crystal	symmetry	case	theory	CBM depth below vacuum [eV]	experiment
(110)-oriented tantala surface	Pmmn	O-terminated, with TaO beneath, from the bulk band edges	hybrid DFT (HSE06)	3.81	Ta2O5 (phase not stated): electron affinity 3.3 eV
(110)-oriented Sr₃Ti₂VO₉ surface	C2/m	terminated by a half-occupied layer of O, with SrTiO beneath, from the bulk band edges	hybrid DFT (HSE06)	4.41	-
(001)-oriented antimony sulfide surface	C2/m	S-terminated, with S and Sb beneath, from the bulk band edges	r2SCAN+rVV10	4.77	-
GdBiO4	P21/c	(210) surface, ending in 2 O (out of 3 O) over O, O, O, O (out of 3 O) and O, from the bulk band edges	DFT (r2SCAN)	5.35	-
(011)-oriented Gd₃MoO₇ surface	P2₁2₁2₁	terminated by a half-occupied layer of O, with 2 O, O, 3 O, 2 Gd, Gd₂Mo₂, 2 Gd, 3 O, O, 2 O, 2 O and O beneath, from the bulk band edges	r2SCAN+U	3.60	-
Cu2CdSiTeS3	Cm	(110) surface, ending in half a plane of Cd over S, from the bulk band edges	DFT (r2SCAN)	4.20	-
(010)-oriented β-aluminium titanate surface	Cmcm	terminated by 2 O, with 2 Al beneath, from the bulk band edges	DFT (r2SCAN)	4.84	-
(0001)-oriented Li₂CeP₂ surface	P3̄m1	Li-terminated, with P beneath, from the bulk band edges	hybrid DFT (HSE06)	2.48	-